Calculations on the 119Sn Mössbauer spectrum of C20H24Cl6Sn2 (P-1) with r²SCAN+rVV10 yield a Sn Mössbauer isomer shift with respect to CaSnO3 or SnO2 of 1.40 mm/s, a quadrupolar splitting for Sn of 2.00 mm/s, an EFG tensor eigenvalue V_zz for Sn of -24.0 ×10²¹ V/m² and a tin electric field gradient (EFG) asymmetry parameter of 0.18. With r2SCAN, we obtain for the 119Sn nuclear gamma resonance (NGR) spectrum of Sr2Cu2Sn (C2/c) a Sn Mössbauer isomer shift with respect to CaSnO3 or SnO2 of 1.74 mm/s, a quadrupolar splitting for Sn of -0.27 mm/s, an EFG tensor eigenvalue V_zz for Sn of 3.31 ×10²¹ V/m² and a tin electric field gradient (EFG) asymmetry parameter of 0.14. With r²SCAN+rVV10, we obtain for the 119Sn nuclear gamma resonance (NGR) spectrum of Na2SnS3·7H2O (P-1) a Sn Mössbauer isomer shift with respect to CaSnO3 or SnO2 of 1.31 mm/s, a quadrupolar splitting for Sn of 1.23 mm/s, an EFG tensor eigenvalue V_zz for Sn of -13.4 ×10²¹ V/m² and a tin electric field gradient (EFG) asymmetry parameter of 0.82. Calculations on the 119Sn Mössbauer spectrum of Rb8SnO6 (P63cm) with r²SCAN+rVV10 yield a Sn Mössbauer isomer shift with respect to CaSnO3 or SnO2 of 0.62 mm/s, a quadrupolar splitting for Sn of -0.22 mm/s, an EFG tensor eigenvalue V_zz for Sn of 2.69 ×10²¹ V/m² and a tin electric field gradient (EFG) asymmetry parameter of 0.00. Calculations on the 119Sn Mössbauer spectrum of SnSi2Te6 (C2/c) with r²SCAN+rVV10 yield a Sn Mössbauer isomer shift with respect to CaSnO3 or SnO2 of 3.43 mm/s, a quadrupolar splitting for Sn of 0.61 mm/s, an EFG tensor eigenvalue V_zz for Sn of -7.35 ×10²¹ V/m² and a tin electric field gradient (EFG) asymmetry parameter of 0.18. Calculations on the 119Sn nuclear gamma resonance (NGR) spectrum of BaSn2As2 (R-3m) with r²SCAN+rVV10 yield a Sn Mössbauer isomer shift with respect to CaSnO3 or SnO2 of 2.80 mm/s, a quadrupolar splitting for Sn of 0.58 mm/s, an EFG tensor eigenvalue V_zz for Sn of -6.97 ×10²¹ V/m² and a tin electric field gradient (EFG) asymmetry parameter of 0.00. Calculations on the 119Sn Mössbauer spectrum of KScSn2Cl8 (P-1) with r²SCAN+rVV10 yield a Sn Mössbauer isomer shift with respect to CaSnO3 or SnO2 of 3.98 mm/s, a quadrupolar splitting for Sn of 1.21 mm/s, an EFG tensor eigenvalue V_zz for Sn of -14.3 ×10²¹ V/m² and a tin electric field gradient (EFG) asymmetry parameter of 0.33. Calculations on the 119Sn Mössbauer spectrum of (NH4)2SnCl6 (Fm-3m) with r²SCAN+rVV10 yield a Sn Mössbauer isomer shift with respect to CaSnO3 or SnO2 of 0.66 mm/s and a quadrupolar splitting for Sn of 0.00 mm/s. With r²SCAN+rVV10, we obtain for the 119Sn nuclear gamma resonance (NGR) spectrum of Pb2MnSnBr8 (P2/m) a Sn Mössbauer isomer shift with respect to CaSnO3 or SnO2 of 4.21 mm/s, a quadrupolar splitting for Sn of -0.26 mm/s, an EFG tensor eigenvalue V_zz for Sn of 2.97 ×10²¹ V/m² and a tin electric field gradient (EFG) asymmetry parameter of 0.64. With r2SCAN, we obtain for the 119Sn nuclear gamma resonance (NGR) spectrum of Sc3Ni4Sn2Si2 (Immm) a Sn Mössbauer isomer shift with respect to CaSnO3 or SnO2 of 1.82 mm/s, a quadrupolar splitting for Sn of -0.88 mm/s, an EFG tensor eigenvalue V_zz for Sn of 10.5 ×10²¹ V/m² and a tin electric field gradient (EFG) asymmetry parameter of 0.14. With r²SCAN+rVV10, we obtain for the 119Sn nuclear gamma resonance (NGR) spectrum of TlInSnBr4 (Cmcm) a Sn Mössbauer isomer shift with respect to CaSnO3 or SnO2 of 4.04 mm/s, a quadrupolar splitting for Sn of 0.04 mm/s, an EFG tensor eigenvalue V_zz for Sn of -0.53 ×10²¹ V/m² and a tin electric field gradient (EFG) asymmetry parameter of 0.24. Calculations on the 119Sn nuclear gamma resonance (NGR) spectrum of CrSnGeO6 (P42nm) with r2SCAN yield a Sn Mössbauer isomer shift with respect to CaSnO3 or SnO2 of 0.09 mm/s, a quadrupolar splitting for Sn of -0.49 mm/s, an EFG tensor eigenvalue V_zz for Sn of 5.93 ×10²¹ V/m² and a tin electric field gradient (EFG) asymmetry parameter of 0.04. Calculations on the 119Sn Mössbauer spectrum of Sr2Pd6SnAs (R-3m) with r2SCAN yield a Sn Mössbauer isomer shift with respect to CaSnO3 or SnO2 of 1.57 mm/s, a quadrupolar splitting for Sn of 2.12 mm/s, an EFG tensor eigenvalue V_zz for Sn of -25.6 ×10²¹ V/m² and a tin electric field gradient (EFG) asymmetry parameter of 0.00. With r²SCAN+rVV10, we obtain for the 119Sn Mössbauer spectrum of SnTe (Pnma) a Sn Mössbauer isomer shift with respect to CaSnO3 or SnO2 of 3.27 mm/s, a quadrupolar splitting for Sn of 0.74 mm/s, an EFG tensor eigenvalue V_zz for Sn of -8.86 ×10²¹ V/m² and a tin electric field gradient (EFG) asymmetry parameter of 0.25. With r2SCAN, we obtain for the 119Sn Mössbauer spectrum of Ce3CuSnS7 (P63) a Sn Mössbauer isomer shift with respect to CaSnO3 or SnO2 of 1.34 mm/s, a quadrupolar splitting for Sn of 0.23 mm/s, an EFG tensor eigenvalue V_zz for Sn of -2.74 ×10²¹ V/m² and a tin electric field gradient (EFG) asymmetry parameter of 0.00. Calculations on the 119Sn nuclear gamma resonance (NGR) spectrum of Ti5Sn2P2 (Cmce) with r2SCAN yield a Sn Mössbauer isomer shift with respect to CaSnO3 or SnO2 of 1.92 mm/s, a quadrupolar splitting for Sn of -1.72 mm/s, an EFG tensor eigenvalue V_zz for Sn of 18.4 ×10²¹ V/m² and a tin electric field gradient (EFG) asymmetry parameter of 0.90. With r2SCAN, we obtain for the 119Sn Mössbauer spectrum of ilmenite-type ZnSnO3 (R-3) a Sn Mössbauer isomer shift with respect to CaSnO3 or SnO2 of 0.24 mm/s, a quadrupolar splitting for Sn of -0.40 mm/s, an EFG tensor eigenvalue V_zz for Sn of 4.83 ×10²¹ V/m² and a tin electric field gradient (EFG) asymmetry parameter of 0.00. Calculations on the 119Sn nuclear gamma resonance (NGR) spectrum of Sr2ZrSnO6 (Fm-3m) with r2SCAN yield a Sn Mössbauer isomer shift with respect to CaSnO3 or SnO2 of -0.01 mm/s and a quadrupolar splitting for Sn of 0.00 mm/s. Calculations on the 119Sn Mössbauer spectrum of LaAg2GaSn (P4/nmm) with r2SCAN yield a Sn Mössbauer isomer shift with respect to CaSnO3 or SnO2 of 1.82 mm/s, a quadrupolar splitting for Sn of -0.46 mm/s, an EFG tensor eigenvalue V_zz for Sn of 5.51 ×10²¹ V/m² and a tin electric field gradient (EFG) asymmetry parameter of 0.00. Calculations on the 119Sn nuclear gamma resonance (NGR) spectrum of Ti4SnSb2 (I-42d) with r2SCAN yield a Sn Mössbauer isomer shift with respect to CaSnO3 or SnO2 of 1.79 mm/s, a quadrupolar splitting for Sn of -0.02 mm/s, an EFG tensor eigenvalue V_zz for Sn of 0.29 ×10²¹ V/m² and a tin electric field gradient (EFG) asymmetry parameter of 0.00. Calculations on the 119Sn nuclear gamma resonance (NGR) spectrum of Y3Zn4Sn2 (C2/m) with r2SCAN yield a Sn Mössbauer isomer shift with respect to CaSnO3 or SnO2 of 1.71 mm/s, a quadrupolar splitting for Sn of 0.52 mm/s, an EFG tensor eigenvalue V_zz for Sn of -5.85 ×10²¹ V/m² and a tin electric field gradient (EFG) asymmetry parameter of 0.68. With r2SCAN, we obtain for the 119Sn nuclear gamma resonance (NGR) spectrum of Mg2ZnSnF8 (Cmmm) a Sn Mössbauer isomer shift with respect to CaSnO3 or SnO2 of 4.58 mm/s, a quadrupolar splitting for Sn of -0.38 mm/s, an EFG tensor eigenvalue V_zz for Sn of 4.60 ×10²¹ V/m² and a tin electric field gradient (EFG) asymmetry parameter of 0.20. Calculations on the 119Sn nuclear gamma resonance (NGR) spectrum of ThAgSn (P63/mmc) with r2SCAN yield a Sn Mössbauer isomer shift with respect to CaSnO3 or SnO2 of 1.71 mm/s, a quadrupolar splitting for Sn of 0.31 mm/s, an EFG tensor eigenvalue V_zz for Sn of -3.71 ×10²¹ V/m² and a tin electric field gradient (EFG) asymmetry parameter of 0.00. With r²SCAN+rVV10, we obtain for the 119Sn nuclear gamma resonance (NGR) spectrum of SnGeTe2 (Pm) a Sn Mössbauer isomer shift with respect to CaSnO3 or SnO2 of 3.41 mm/s, a quadrupolar splitting for Sn of 0.08 mm/s, an EFG tensor eigenvalue V_zz for Sn of -0.92 ×10²¹ V/m² and a tin electric field gradient (EFG) asymmetry parameter of 0.60. Calculations on the 119Sn nuclear gamma resonance (NGR) spectrum of Ti4AlSn (C2/m) with r2SCAN yield a Sn Mössbauer isomer shift with respect to CaSnO3 or SnO2 of 1.65 mm/s, a quadrupolar splitting for Sn of -1.11 mm/s, an EFG tensor eigenvalue V_zz for Sn of 13.4 ×10²¹ V/m² and a tin electric field gradient (EFG) asymmetry parameter of 0.11. Calculations on the 119Sn nuclear gamma resonance (NGR) spectrum of K8SnP4 (Fd-3m) with r²SCAN+rVV10 yield a Sn Mössbauer isomer shift with respect to CaSnO3 or SnO2 of 1.67 mm/s and a quadrupolar splitting for Sn of 0.00 mm/s. With r2SCAN, we obtain for the 119Sn nuclear gamma resonance (NGR) spectrum of PtAlSn (F-43m) a Sn Mössbauer isomer shift with respect to CaSnO3 or SnO2 of 1.49 mm/s and a quadrupolar splitting for Sn of 0.00 mm/s. Calculations on the 119Sn nuclear gamma resonance (NGR) spectrum of Sn2AsSe (R-3m) with r²SCAN+rVV10 yield a Sn Mössbauer isomer shift with respect to CaSnO3 or SnO2 of 3.01 mm/s, a quadrupolar splitting for Sn of -0.13 mm/s, an EFG tensor eigenvalue V_zz for Sn of 1.55 ×10²¹ V/m² and a tin electric field gradient (EFG) asymmetry parameter of 0.00. With r2SCAN, we obtain for the 119Sn nuclear gamma resonance (NGR) spectrum of Mg8NiSn2 (Immm) a Sn Mössbauer isomer shift with respect to CaSnO3 or SnO2 of 1.98 mm/s and a quadrupolar splitting for Sn of -0.11 mm/s. Calculations on the 119Sn nuclear gamma resonance (NGR) spectrum of CoIn6Sn2 (P-62m) with r2SCAN yield a Sn Mössbauer isomer shift with respect to CaSnO3 or SnO2 of 2.39 mm/s, a quadrupolar splitting for Sn of -0.63 mm/s, an EFG tensor eigenvalue V_zz for Sn of 7.64 ×10²¹ V/m² and a tin electric field gradient (EFG) asymmetry parameter of 0.00. Calculations on the 119Sn nuclear gamma resonance (NGR) spectrum of K3SnTe3 (P21/c) with r²SCAN+rVV10 yield a Sn Mössbauer isomer shift with respect to CaSnO3 or SnO2 of 1.86 mm/s, a quadrupolar splitting for Sn of 0.41 mm/s, an EFG tensor eigenvalue V_zz for Sn of -4.93 ×10²¹ V/m² and a tin electric field gradient (EFG) asymmetry parameter of 0.18. With r2SCAN, we obtain for the 119Sn nuclear gamma resonance (NGR) spectrum of Ta3Nb4Sn (P4/mmm) a Sn Mössbauer isomer shift with respect to CaSnO3 or SnO2 of 1.40 mm/s, a quadrupolar splitting for Sn of -0.16 mm/s, an EFG tensor eigenvalue V_zz for Sn of 1.98 ×10²¹ V/m² and a tin electric field gradient (EFG) asymmetry parameter of 0.00.